Simulation summary

| compound | case | theory | remark | E_seg at the most favorable segregation site, relative to a substitutional site in bulk Cu (negative if bound) [eV] |
|---|---|---|---|---|
| V at the Σ3 symmetric tilt boundary with (111) boundary plane and [1-10] tilt axis in fcc Cu | area per solute atom of 0.66 nm² | r2SCAN | this method missed its lab check | 0.02 |